DFT results

Q: What does r2SCAN give for Mo at the Σ7 (0001) twist grain boundary in hcp Ru (0.75 solute atoms per nm²) (remark: this method missed its lab check)?
A: The segregation energy at the most favorable segregation site, referenced to the lowest-energy bulk Ru site (negative means segregation is favorable) is -0.14 eV.